Calculated properties

Task: estimate the r2SCAN result for FeGe₃Ir₄Sr₂ (P4̄m2) (constrained to the Ca₂FeIr₄Ge₃ lattice).
Answer: avg. NN distance r_NN 2.610 Å and average Sr-site bond length (16 nearest neighbors) 3.251 Å

Q: What does PBEsol give for Ge4SSeTe2 (P-4m2)?
A: The atomic volume is 24.6 Å^3/atom.